When the gas-phase reaction SnCl3(NHtBu) → SnCl3 + NHtBu is calculated with ωB97M(2)//PBE0-D3(BJ) (remark: not checked against measurements), the bond strength as the dissociation enthalpy at T = 298 K is 293.2 kJ/mol.
When the gas-phase reaction NbO(NEt2)3 → NbO(NEt2)2 + NEt2 is calculated with r2SCAN-D4//PBE0-D3(BJ) (remark: not checked against measurements), the bond strength as the dissociation enthalpy at T = 298 K is 326.4 kJ/mol.